Crystal & Space group & System & Functional & Remark & Result \\
\hline
AlAuCaIn & Cmc2_1, #36 & - & r2SCAN+SOC & - & theoretical band gap 0.00 eV \\
GeIrPt & F-43m, #216 & - & hybrid DFT (HSE06) & - & bulk modulus 236 GPa \\
CGaOY & R-3m, #166 & under uniaxial strain of -1.5% in the [1-100] direction & DFT (r2SCAN) & - & static dielectric constant 19.0 \\
TaCuGa2 & P4/mmm & - & PET-OMAD-S (machine-learned potential) & - & lowest optical phonon at the zone centre (negative if imaginary) 63.17 cm⁻¹ \\
Al2O6W & P-31m, #162 & 5 GPa & DFT (r2SCAN) & - & lattice constant a 4.727 Å; lattice constant c 4.248 Å; density 6.742 g/cm³; mean distance to the nearest neighbour 1.885 Å; shortest distance from W to its first shell of neighbours 1.918 Å; longest distance from W to its first shell of neighbours 1.918 Å \\
Ca3S8SnSr3 & R-3m, #166 & under uniaxial strain of -1.5% in the [11-20] direction & r2SCAN+D3(BJ)-ATM & - & energy relative to the unstrained cell 1.380 meV/atom; uniaxial stress, positive in tension -1.139 GPa \\
Al4BP5 & R3m & - & revPBE0 & - & theoretical smallest direct gap 2.660 eV \\
Na3Sc2AlSb3H3 & R3 & - & MS1 & doubtful & hole mass (harmonic mean over directions) 0.849 m_e \\
Au2Sc3Zn & P4/mmm, #123 & - & DFT (r2SCAN) & - & formation energy -0.73 eV per atom \\
Sc2SiTe & R-3m & +2% biaxial strain in the (10-10) plane, other dimensions held & PET-OMat-S (machine-learned potential) & without LO-TO splitting & highest zone-center phonon 294 cm⁻¹ \\
BBaTe3 & P1, #1 & - & mBEEF & - & electron effective mass 0.88 electron masses \\
ReAlSi & P4/nmm & - & DFT (PBEsol) & without LO-TO splitting & highest zone-center phonon 477 cm⁻¹ \\